First-principles data

## Fe6Ga (space group #12)
r²SCAN results
net magnetization: 2.2 μ_B/atom

## Pr(CN2)F (space group #63)
r2SCAN+rVV10 results
remark: 4f moments left out
net magnetization: 0.0 μ_B/atom